{"formula": "tetragonal InNiAu2", "sg": "I-4m2", "xc": "SevenNet-0 (machine-learned potential)", "formation energy [eV atom⁻¹]": -0.07}
{"formula": "rhombohedral RhAlF6", "sg": "R-3", "xc": "r2SCAN", "volumetric mass density [g/cm³]": 4.555, "mean nearest-neighbour distance [Å]": 1.829, "lattice constant a [Å]": 4.850, "c-axis lattice parameter [Å]": 13.09, "Al-site bond length averaged over the 6 nearest neighbours [Å]": 1.807}
{"formula": "tetragonal PdNi5V2", "sg": "I4/mmm", "xc": "HSE06", "formation energy [eV atom⁻¹]": -0.12}
{"formula": "thortveitite-type Sc2Si2O7", "case": "uniaxially strained by +1% along [001], zero transverse strain", "xc": "HSE06", "calculated band gap [eV]": 6.35}